crystal & symmetry & case & theory & remark & result & observed \\
\hline
TiCoNi2Al4 & P4/mmm & neutral Co-on-Al antisite, 32-atom cell, from the pure elements & HSE06 hybrid DFT & doubtful: it includes the strain energy of another functional's geometry & formation energy 1.43 eV & - \\
NiDySb2 & #129 & (100)-oriented surface, 4.3 Å thick film & DFT (PBEsol) & doubtful & DOS near E_F (about ±0.2 eV) 2.132 states/eV per atom & - \\
AuBaSbTe3 & #11 & (010)-oriented surface, 6.7 Å thick film & r2SCAN meta-GGA & - & electron affinity (EA) 3.59 eV & - \\
AlGaAg2Y & #129 & - & optB88-vdW & - & calculated band-gap energy 0.00 eV & - \\
Sn6Cu4AuCo & #12 & (100)-oriented surface, 12.5 Å thick film & HSE06 hybrid DFT & - & WF 4.49 eV & - \\
Bi3ScBa4O12 & #229 & substitutional Fe impurity at the Bi site, sublattice concentration 1/6 & HSE06 hybrid DFT & doubtful: the cells may differ in a second way, such as a distortion that only some of them made, so their differences needn't come from the stated change & DOS near E_F (about ±0.4 eV) 0.018 states/eV per atom & - \\
Al2B3P4As & #160 & (11-20)-oriented surface, 6.9 Å thick film & DFT (PBEsol) & - & ionization potential 5.41 eV & - \\
RuSn & Pm-3m & (110) surface, 13.6 Å film & PET-MAD-S 1.6+D3(BJ) (machine-learned potential) & - & surface energy γ 1.60 J/m² & - \\
B2 CoAl & Pm-3m & As substituting for Co, 1 in 16 & DFT (PBEsol) & - & substitution energy E_sub 2.93 eV & - \\
TiI2O7 & #36 & substitutional N impurity at the O site (site 1 of 4), sublattice concentration 1/28 & r2SCAN meta-GGA & - & total magnetic moment per cell 1 μB; maximum local spin moment 0.664 μB & - \\
SnInAu & #186 & substitutional Zn impurity at the Au site, sublattice concentration 1/8 & DFT (PBEsol) & - & substitution energy E_sub 0.61 eV & - \\
1T-titanium ditelluride & #164 & - & r2SCAN+D3(BJ) & - & cell length a 3.775 Å; length of lattice vector c 6.567 Å & a = 3.766 Å (CdI2 type) \\
PdLa2Ca & #62 & (001)-oriented surface, 9.6 Å thick film & r2SCAN meta-GGA & - & WF 3.03 eV & - \\
B3PN2 & #63 & - & MGGAC & - & harmonic average of the effective mass of holes over crystal directions 0.419 m_0 & - \\
Ti3AlC & C2/m & Au substituting for Ti, 1 in 21 & PET-OMat-S (machine-learned potential) & - & substitution energy E_sub 2.08 eV & - \\
Sn3GeO8 & Immm & neutral Li interstitial, 24-atom cell & HSE06 hybrid DFT & - & calculated largest energy gap near the Fermi level 2.623 eV; calculated ε(lowest unoccupied) − ε(highest occupied) 0.000 eV & - \\